Computed values

crystal	symmetry	case	method	result
Co16PSi15	R3, #146	P at infinite dilution	DFT-r2SCAN	heat of solution of the dopant -0.42 eV; heat of solution of the dopant at saturation 0.69 eV; change of volume by one atom of the dopant -0.5 Å³; binding energy of the dopant with a vacancy 0.26 eV
CdCu2S2Se2Sn	C2, #5	substitutional Ni impurity at the Cu site (NiCu)	r²SCAN, against HSE06's band edges	defect's donor level, below the conduction-band bottom 0.22 eV; defect's deepest level, from the nearer band edge 0.22 eV; defect's classical barrier to capture 0.64 eV; peak energy of the acceptor's emission 0.53 eV